Simulation summary

Sc3NiZn8 (No. 160) was studied in DFT-r2SCAN, where its interband ε2 (3 eV) equals 14 and its interband ε2 (5 eV) equals 11. Ni3AgZn4 (R-3m) was studied in DFT-r2SCAN, where its interband ε2 (0.5 eV) equals 41, its interband ε2 (0.75 eV) equals 12, its interband ε2 (1 eV) equals 11, its interband ε2 (1.25 eV) equals 13, its interband ε2 (1.5 eV) equals 13 and its interband ε2 (2 eV) equals 9.3. Within DFT-r2SCAN, MgNi2RuC (No. 123) is found to have an interband ε2 (3 eV) of 7.7 and an interband ε2 (5 eV) of 5.9. Within DFT-r2SCAN, Ca2CuAu4Si3 (No. 115) is found to have an interband ε2 (3 eV) of 11 and an interband ε2 (5 eV) of 5.8. TiNiZn2 (No. 139) was studied in DFT-r2SCAN, where its interband ε2 (0.5 eV) equals 68, its interband ε2 (0.75 eV) equals 33, its interband ε2 (1 eV) equals 31, its interband ε2 (1.25 eV) equals 29, its interband ε2 (1.5 eV) equals 24 and its interband ε2 (2 eV) equals 19. Within r²SCAN+rVV10, Ba2IrNSe (P4/mmm) is found to have an interband ε2 (0.5 eV) of 0.00, an interband ε2 (0.75 eV) of 0.00, an interband ε2 (1 eV) of 0.17, an interband ε2 (1.25 eV) of 1.3, an interband ε2 (1.5 eV) of 2.6 and an interband ε2 (2 eV) of 3.7. Within DFT-r2SCAN, Sc4AgInGa2 (R-3m) is found to have an interband ε2 (0.5 eV) of 22, an interband ε2 (0.75 eV) of 16, an interband ε2 (1 eV) of 25, an interband ε2 (1.25 eV) of 27, an interband ε2 (1.5 eV) of 28 and an interband ε2 (2 eV) of 20. BaSrAg2 (Amm2) was studied in DFT-r2SCAN, where its interband ε2 (3 eV) equals 4.1 and its interband ε2 (5 eV) equals 2.9. NbVCP (No. 187) was studied in DFT-r2SCAN, where its interband ε2 (0.5 eV) equals 58, its interband ε2 (0.75 eV) equals 41, its interband ε2 (1 eV) equals 39, its interband ε2 (1.25 eV) equals 35, its interband ε2 (1.5 eV) equals 25 and its interband ε2 (2 eV) equals 20. Within DFT-r2SCAN, Sc2Ni12Si7 (No. 147) is found to have an interband ε2 (3 eV) of 11 and an interband ε2 (5 eV) of 8.7. Within DFT-r2SCAN, Y2InAlC (No. 123) is found to have an interband ε2 (0.5 eV) of 13, an interband ε2 (0.75 eV) of 24, an interband ε2 (1 eV) of 26, an interband ε2 (1.25 eV) of 31, an interband ε2 (1.5 eV) of 30 and an interband ε2 (2 eV) of 24. CaZn12 (No. 139) was studied in DFT-r2SCAN, where its interband ε2 (0.5 eV) equals 111, its interband ε2 (0.75 eV) equals 75, its interband ε2 (1 eV) equals 51, its interband ε2 (1.25 eV) equals 36, its interband ε2 (1.5 eV) equals 37 and its interband ε2 (2 eV) equals 34. CuAu8Ge2 (No. 12) was studied in DFT-r2SCAN, where its interband ε2 (3 eV) equals 11 and its interband ε2 (5 eV) equals 5.7. Rh5CuIn4 (P4/mmm) was studied in DFT-r2SCAN, where its interband ε2 (3 eV) equals 11 and its interband ε2 (5 eV) equals 7.9. Within DFT-r2SCAN, HfMo2Be9 (R-3m) is found to have an interband ε2 (0.5 eV) of 62, an interband ε2 (0.75 eV) of 50, an interband ε2 (1 eV) of 40, an interband ε2 (1.25 eV) of 39, an interband ε2 (1.5 eV) of 40 and an interband ε2 (2 eV) of 30. Within DFT-r2SCAN, Hf2Rh3Al (P-3m1) is found to have an interband ε2 (3 eV) of 13 and an interband ε2 (5 eV) of 13.